Simulation summary

| Crystal | Symmetry | Case | Theory | 1D u_rms (Cs, 298 K, PBEsol) [Å] |
|---|---|---|---|---|
| tetragonal Cs1 Cu1 Mo1 Se4 | I-4, #82 | element: Cs | PBEsol, harmonic | 0.174 |
| hexagonal As1 Cs1 Zn1 | P63/mmc, #194 | element: Cs | PBEsol, harmonic | 0.152 |